First-principles data

Hg2SSe (Cm), +2.4% biaxial strain in the (001) plane, other dimensions held by Stillinger-Weber (force field) => strain energy 12.21 meV atom⁻¹, average in-plane stress (tensile positive) 2.936 GPa
LiNiO2 (P4/mmm), -0.75% biaxial strain in the (110) plane by SevenNet-0 (machine-learned potential) => strain energy 0.806 meV atom⁻¹, average in-plane stress (tensile positive) -2.037 GPa
ordered Mg0.5Cd0.5F2 (Cmmm), -3% biaxial strain in the (010) plane by PET-OMAD-S (machine-learned potential) => strain energy 19.82 meV atom⁻¹, average in-plane stress (tensile positive) -8.630 GPa
hexagonal lithium peroxide, +0.75% biaxial strain in the (0001) plane by PET-OMat-S (machine-learned potential) => strain energy 0.631 meV atom⁻¹, average in-plane stress (tensile positive) 1.606 GPa